amorphous Al0.6P0.4O1.9 on GaN by r²SCAN with hybrid band edges (remark: a learned potential made the glass) => Ev(GaN) - Ev(Al0.6P0.4O1.9) 1.64 eV
Rh2P(111)/In(110) junction, lattice match 3 by r²SCAN+rVV10 => ideal work of separation 2.17 J m-2, minimum atom–atom distance between film and substrate 2.66 angstrom, CPD 0.556 eV
Ti5Si4(100)/NaErS2(0001) junction by r²SCAN+rVV10 => minimum atom–atom distance between film and substrate 2.61 angstrom, interface dipole 2.71 eV
bilayer with AlOCl on top of WSeTe by HSE06 with r²SCAN's spin-orbit shift => calculated energy gap of WSeTe 1.49 eV, calculated energy gap of AlOCl 7.51 eV